First-principles data

formula & space group & method & result & experiment \\
\hline
InSiTe$_{3}$ & R-3, No. 148 & HSE06+D3 & calculated E$_{g}$^dir 1.28 eV; mass density 6.03 g cm⁻³; energy above the convex hull of competing phases -60 meV per atom & - \\
rock-salt PbTe & Fm-3m, No. 225 & HSE06 & calculated E$_{g}$^dir 1.16 eV & smallest direct gap = 0.32 eV (rocksalt, 300 K) \\
CaCe(PO$_{4}$)$_{2}$ & I-4m2, No. 119 & HSE06 & calculated E$_{g}$^dir 3.11 eV; calculated band gap in the presence of spin-orbit coupling 2.92 eV & - \\
LiGaS$_{2}$ & Pna2$_{1}$, No. 33 & HSE06 & calculated E$_{g}$^dir 4.23 eV; mass density 2.90 g cm⁻³; energy above the convex hull of competing phases -107 meV per atom & band gap = 4.15 eV, density = 2.94 g/cm³ (calculated X-ray density) \\
Ta$_{2}$Ni$_{3}$S$_{8}$ & Pbam, No. 55 & HSE06 & calculated E$_{g}$^dir 1.18 eV & - \\
Cu$_{2}$ZnSnTe$_{3}$Se & Cm, No. 8 & HSE06 & calculated E$_{g}$^dir 0.51 eV & - \\
Sr$_{3}$Ga$_{3}$N$_{5}$ & P-1, No. 2 & HSE06 & calculated E$_{g}$^dir 2.55 eV; calculated band gap in the presence of spin-orbit coupling 2.55 eV & - \\
(C$_{4}$H$_{3}$O$_{2}$N$_{2}$F)(C$_{2}$H$_{3}$OF$_{3}$) & P2$_{1}$, No. 4 & r2SCAN+rVV10 & calculated E$_{g}$^dir 3.44 eV & - \\
hexagonal La$_{2}$O$_{3}$ & - & HSE06 & calculated E$_{g}$^dir 5.42 eV & La2O3 (C-form, Ia-3): optical gap = 5.6 eV (film, onset of strong absorption, UV absorption edge) \\
CaFeO2 & P-421m & HSE06 & calculated E$_{g}$^dir 2.48 eV & - \\
CdSbP & C2, No. 5 & HSE06 & calculated E$_{g}$^dir 1.35 eV; calculated band gap in the presence of spin-orbit coupling 0.70 eV & - \\
CaHgZn$_{2}$O$_{4}$ & I-42m, No. 121 & HSE06 & calculated E$_{g}$^dir 2.05 eV & - \\